rhombohedral Al1 Ga2 In1 O6 in R3, #146 by SevenNet-l3i5 (machine-learned potential) → modulus of rigidity (Hill average) 84.83 GPa, E_Hill 221.2 GPa, Γ-point frequency of the computational cell's topmost phonon branch 653.1 cm⁻¹, excess enthalpy over a mechanical mixture of R-3 GaAlO3 and R-3 GaInO3 30.44 meV atom⁻¹, Poisson's ratio (Hill) 0.304, longitudinal wave speed c_L in a polycrystal 7.067 km s⁻¹
CdHgPI in Pmm2 by PBEsol → modulus of rigidity (Hill average) 12.42 GPa, E_Hill 33.42 GPa, Poisson's ratio (Hill) 0.345
trigonal Cd1 Hg1 Se1 Te1 in P3m1, #156 by PET-MAD-S 1.6 (machine-learned potential) → modulus of rigidity (Hill average) 13.36 GPa, E_Hill 36.22 GPa, elastic stiffness constant C11 60.17 GPa, elastic stiffness constant C12 35.52 GPa, elastic stiffness constant C13 28.19 GPa, elastic stiffness constant C33 72.54 GPa
monoclinic Nb1 O8 Ta1 Y2 in C2, #5 by MACE-MPA-0+D3(BJ) (machine-learned potential) → modulus of rigidity (Hill average) 68.31 GPa, E_Hill 178.0 GPa, Γ-point frequency of the computational cell's topmost phonon branch 783.9 cm⁻¹, excess enthalpy over a mechanical mixture of C2/c YNbO4 and C2/c YTaO4 0.465 meV atom⁻¹, Poisson's ratio (Hill) 0.303, longitudinal wave speed c_L in a polycrystal 6.138 km s⁻¹